First-principles data

amorphous InGaZnO4 of low density (4.75 g/cm³), 24 Zn atoms, defect-free, quenched sample 8; r2SCAN (remark: not checked against measurements; a learned potential made the glass); standard deviation of the initial-state Zn 1s core-level shift across atoms 0.47 eV; lowest Zn 1s binding energy relative to the mean over Zn atoms (initial state) -0.88 eV; largest positive deviation of the initial-state Zn 1s core-electron binding energy (CEBE) from its mean over the atoms 0.99 eV